DFT results

β-ZrF4(100) carrying one extra ZrF4 formula unit, reaction Zr* + F* + Si(CH3)3(OCH3)(g) → Zr(OCH3)* + SiF(CH3)3(g) at the added Zr atom (originally bonded to 6 F), surface unit cell of 1.54 nm²
functional: rev-vdW-DF2//r2SCAN+rVV10
remark: not checked against measurements; a state may be metastable
reaction energy of the ligand's uptake: -0.46 eV

O vacancy defect near the interface of an amorphous SiO2 film with a β-Ga2O3(-201) substrate, 1.0 Å into the β-Ga2O3 from interface 1, total charge 0, reaction: the O vacancy + H2 → 2 H on its cations
functional: r2SCAN
remark: one path at one site in one model; not checked against measurements
energy of the initial state relative to the neutral site alone and H2 in the gas: 0.06 eV
energy of the transition state relative to the neutral site alone and H2 in the gas: 1.80 eV
energy of the final state relative to the neutral site alone and H2 in the gas: -0.13 eV

reduced-density amorphous InGaZnO4 (ρ = 4.75 g cm⁻³), Zn atom (bonded to 4 O; 3.18 Å from the defect) at an O vacancy holding one H (charge -1; as H on metal; the missing O was bonded to 1 Ga and 3 Zn; nearest metals Ga at 1.7 Å, Zn at 1.8 Å, Zn at 2.1 Å, Ga at 3.7 Å and In at 3.7 Å)
functional: HSE06 on r2SCAN geometries
remark: such values missed their lab check; a learned potential made the glass; it may ionize in a larger cell; metals trap two of the electrons, and in HSE06 such forms are almost never as stable as charge +1
quadrupole coupling C_Q of ⁶⁷Zn: 28.5 MHz

free pair of neutral argon and lutetium atoms, lowest-energy electronic state found
functional: scalar-relativistic r2SCAN
highest occupied orbital energy (3.5 Å apart): -2.56 eV